Simulation summary

Task: estimate the rev-vdW-DF2 with HSE06 band edges result for Ru replacing Al (Ru$_{\mathrm{Al}}$) in InAl$_7$N$_8$ (space group Cm) (ordered alloy, Wyckoff 4b, NN: 4 N, d$_{avg}$ = 1.90 Å, Δμ$_i$ = 0 vs. pure elements) (remark: not checked against measurements).
Answer: formation energy (E$_F$ = E$_g$/2) 6.21 eV and defect charge state q (E$_F$ at midgap) 1 e